DFT results

Crystal  Space group  Method  ⟨ωp⟩ [eV]
platinum silicide (PtSi2)  Pa-3  r2SCAN, from the Fermi surface  5.21
AgAuZn2 intermetallic  P2_1  r2SCAN, from the Fermi surface  7.01
CsBa3  Fm-3m  r2SCAN+rVV10, from the Fermi surface  1.71
SiBC2  P-4m2  r2SCAN, from the Fermi surface  6.50
yttrium beryllium germanide (YBeGe2)  Cmcm  r2SCAN+rVV10, from the Fermi surface  5.77
LiCaTiWO6  R3  r2SCAN+rVV10, from the Fermi surface  3.57
NiAs-type ScTe  P63/mmc  r2SCAN+rVV10, from the Fermi surface  3.21
FeIr  Pm-3m  r2SCAN, from the Fermi surface  2.11